rev-vdW-DF2//r²SCAN+rVV10 predicts that the reaction HfCl4 → HfCl4* (between the inhibitors) at a full inhibitor layer of trimethoxy(propyl)silane (bound by Si(nPr)(OMe)3 + H* → SiC5H13O2* + CH4O; 2.0 per nm²) on amorphous TiO2 with 4.1 OH per nm² (1.46 nm² cell) (remark: not checked against measurements; one patch of a glass that a learned potential made; the top may be a constrained point on the way into the layer) has a transition-state energy (relative to the separated reactants) of -0.30 eV and an activation barrier (from the adsorbed state) of 0.92 eV.
r2SCAN meta-GGA gives interstitial O in non-crystalline Ga-Zn oxide of metal ratio Ga:Zn = 2:1 (at a site where it rests at charge 0 as a peroxide ion, with O bonded to Ga at 1.86 Å, Ga at 1.92 Å, and O bonded to Ga at 2.04 Å, Zn at 2.11 Å, Fermi level at the conduction band minimum, against ½O2) (remark: a learned potential made the glass; not checked against measurements, and a related check on crystals missed; one site in one model) a formation energy (charge 0) of 0.98 eV and a formation energy (charge -2) of -2.12 eV.
r²SCAN+rVV10 predicts that the reaction N-H* + N-SiCl3* → (N)2SiCl2* + HCl (later ligand exchange; following N-H* + SiCl4 → N-SiCl3* + HCl; the grafted Si is bonded to one NH of the surface) on NH₂/NH-terminated β-Si₃N₄(0001) (6.0 NH₂ nm⁻², 6.0 NH nm⁻²) (1.50 nm² cell) (remark: not checked against measurements) has a reaction energy (to the separated products) of 1.23 eV, a reaction energy (to the adsorbed products, before desorption) of 0.32 eV and a desorption energy of the gaseous product of 0.90 eV.
RPBE//rev-vdW-DF2 predicts that the reaction Ir(acac)(CO)2* → Ir(acac)(CO)* + CO* on Ir(111) precovered with 6.2 CH3 per nm² (1.61 nm² cell, acac: acetylacetonate) (remark: the reactant is unbound in this method, so this means little) has an activation barrier from the adsorbed reactant of 0.37 eV.
HSE06 hybrid DFT predicts that Na incorporated on the Si sublattice in alpha-quartz silica (P3₂21) (with the pure elements as reservoirs) (remark: not checked against measurements) has a formation energy with Fermi level in mid gap of 10.61 eV, a most stable charge with Fermi level in mid gap of -1 e, a formation energy with Fermi level at valence band top (charge +1) of 8.67 eV, a formation energy with Fermi level at valence band top (charge -1) of 14.52 eV and a formation energy with Fermi level at valence band top (charge -3) of 23.75 eV.
r2SCAN meta-GGA predicts that the antiphase boundary on (111) in CuAu (P4/mmm) (with a shift of 1/2[10-1]) (remark: this method missed its lab check) has a fault energy of 70.5 mJ/m².
PW6B95-D3(BJ)//ωB97X-D3(BJ) gives the reactant complex of the gas-phase protolysis MoH2Cp2 + HI → MoH2CpI + CpH (singlet) (remark: not checked against measurements) an enthalpy at 298 K relative to the separated reactants of -31.6 kJ/mol.
r²SCAN+rVV10 predicts that polar orthorhombic ZrO₂ (space group 29) with a cation-site Ti fraction of 9.38% (stress-free, one quasi-random Zr29Ti3O64 cell, uniform polarization reversal with oxygen crossing the cation planes, through Pbcm) (remark: not checked against measurements) has a switching barrier of 114.9 meV per formula unit, an energy of the reversed state relative to the start, with the dopants left in place of 0.4 meV per formula unit and a spontaneous polarization (half the charge switched along c) of 72.3 μC/cm².
PBEsol on HSE06 geometries predicts that O on C's site next to interstitial H in 4H-SiC (P63mc) (4H polytype, charge 0, spin 1/2, on the quasi-cubic site of C, about C1 symmetry, nucleus: Si with 1 H at 1.74 Å and 3 C at 1.86 to 1.89 Å, with the most spin) (remark: this charge is never the stable one; the isotropic part lacks core polarization) has an isotropic ²⁹Si hyperfine coupling a of -318 MHz and an axial ²⁹Si hyperfine coupling b (A∥ = a + 2b) of -37.2 MHz.
HSE06 hybrid DFT predicts that a vacancy on the Y sublattice in cubic yttrium oxide (Ia3̄) (charge -2, spin 1/2, on the Y site with 6 O at a mean 2.28 Å, about C1 symmetry, nucleus: O with 3 Y at 2.15 to 2.20 Å, 3.2 Å from the atom with the most spin) (remark: this charge is never the stable one) has a net p spin on the atom (in its PAW sphere) of 0.020 electrons.
LAK on r²SCAN geometries predicts that an O atom (neighbours Ga at 1.90 Å (which has 4 O), Ga at 2.06 Å (5 O), In at 2.32 Å (5 O), In at 2.32 Å (5 O); 2.76 Å from the defect) at an O vacancy holding one H (charge +1; as H on metal; the missing O was bonded to 3 In and 1 Zn; nearest metals Zn at 1.8 Å, In at 2.1 Å, In at 2.4 Å, In at 2.5 Å and Ga at 3.6 Å) in glassy InGaZnO₄ (remark: such values missed their lab check; a learned potential made the glass) has a quadrupole coupling C_Q of ¹⁷O of 2.42 MHz and a field-gradient asymmetry η of 0.47.
HSE06 ΔSCF on r²SCAN+rVV10 geometries predicts that a surface Al atom (bonded to 3 O, and to N of the adsorbate; 0.3 Å above the adsorbate-free surface's top heavy atom; one of 2 alike) beside reacted Ta(NMe2)5 (split into C8H24N4Ta (on Al and O) and C2H6N (on Al)) on clean α-Al₂O₃(0001) (coverage 0.73 per nm²) (remark: its lab check passed, but had no case like this; other products may be lower) has a core-level Al 2p3/2 binding-energy shift (relative to the substrate's own line) of -0.66 eV.
ωB97X-D3(BJ) predicts that gaseous SiF2Cl⁻ (singlet, anion of: chlorodifluorosilyl radical) has a Si-F distance (center to ligand) of 1.663 Å, a Si-Cl distance of 2.248 Å, a Cl-Si-F angle of 96 degrees and a F-Si-F angle of 97 degrees.
RPBE//rev-vdW-DF2 gives the reaction Mo((CH3)3CN)2Cl2(g) + 8 O2(g) → Mo(s) + 8 CO(g) + N2(g) + 2 HCl(g) + 8 H2O(g) (remark: this method missed its lab check, putting depositions too far uphill) an electronic reaction energy of -21.25 eV, a reaction free energy with each gas at 1 bar (200 °C) of -29.22 eV, a reaction free energy with each gas at 1 bar (300 °C) of -30.74 eV and a reaction free energy with each gas at 1 bar (400 °C) of -32.25 eV.
r²SCAN+rVV10 gives GaN in the flat-layer P6_3/mmc-type hexagonal structure (planarity imposed), 8.33% of cation sites occupied by Gd (clamped to the wurtzite phase's (0001) plane at +3% biaxial strain, one quasi-random Ga44Gd4N48 cell) an effective coordination number of Ga of 3.4, a mean bond length of Ga of 1.923 Å, an effective coordination number of Gd of 4.4, a mean bond length of Gd of 2.240 Å, an effective coordination number of N of 3.2 and a mean bond length of N of 1.930 Å.
optB88-vdW//rev-vdW-DF2 predicts that cyclo[CH₂CH₂CH₂CH₂CH]* → cyclo[CH₂CH₂CH₂CHCH]* + H* on Co/Si-terminated CoSi₂(110) (remark: the same calculation in rev-vdW-DF2 missed its lab check) has an activation barrier from the adsorbed reactant of 0.78 eV.